bare TiN(100), surface Ti atom (bonded to 5 N, and to O of the adsorbate; 0.1 Å below the adsorbate-free surface's top heavy atom; one of 2 alike) beside reacted hexafluoroacetylacetone (enol) (split into C5H2F5O2 (on Ti) and F (on Ti)), coverage 0.86 per nm²; PBEsol ΔSCF on r2SCAN+rVV10 geometries (remark: its lab check passed, but had no case like this; its calibration, in a metal, may not carry over; other products may be lower); Ti 2p3/2 core-level binding energy relative to E<sub>F</sub> (calibrated against one experimental peak) 454.90 eV
TiSi<sub>2</sub>(001) (Strukturbericht C54, clean surface), surface Ti atom (bonded to 6 Si, and to 5 C of the adsorbate; 0.5 Å above the adsorbate-free surface's top heavy atom) beside intact adsorbed Pt(MeCp)Me3, adsorbed at a surface density of 0.64 × 10¹⁴ per cm²; r2SCAN ΔSCF on r2SCAN+rVV10 geometries (remark: its lab check passed, but had no case like this; the thin slab distorts; the surface is metastable, as it has a lower form; partly dissociated, with a bond stretched by over 18%; its calibration, in a metal, may not carry over; at best metastable, as a reacted form is lower); Ti 2p3/2 core-level binding energy relative to E<sub>F</sub> (calibrated against one experimental peak) 454.25 eV